La2MnPd3Sb4 [C222], Pb substituting for Sb (site 2 of 3), 1 in 12 by r2SCAN (remark: not the ground state) → density of states within about 0.4 eV of the Fermi energy 0.382 states/eV per atom, spin polarisation in the vicinity of the Fermi level -7.38 %, total magnetic moment per cell 13.61 μ_B, maximum site-projected spin moment 4.202 μ_B
AgMnTiS4 [Imma] by HSE06 (remark: doubtful: it relaxed to a cell whose proportions differ from the given one's by over 8%) → density of states within about 0.4 eV of the Fermi energy 0.058 states/eV per atom, maximum site-projected spin moment 4.005 μ_B